Calculated properties

crystal, case, method, remark, "log10 of the net rate per site in s⁻¹, ignoring competing reactions (150 °C)", "log10 of the net rate per site in s⁻¹, ignoring competing reactions (250 °C)", "log10 of the net rate per site in s⁻¹, ignoring competing reactions (350 °C)"
amorphous SiO2 with 4.1 OH/nm², "reaction Ru(C6H6)(chd) → Ru(C6H6)* + chd (Ru(C6H6)(chd) = (benzene)(1,3-cyclohexadiene)ruthenium) at a full inhibitor layer of bis(dimethylamino)dimethylsilane (bound by SiMe2(NMe2)2 + H* → SiC4H12N* + C2H7N; 2.1 per nm²), 1.45 nm² cell, gas at 10 Pa", transition-state theory on r2SCAN+rVV10, "not checked against measurements; from a constrained structure, not a true saddle; includes a rearrangement of the surface; one patch of a glass that a learned potential made; the constraint may raise the top; the products lie above the transition state; the slab has a lower form; with estimated vibrations", -38.2, -30.2, -24.8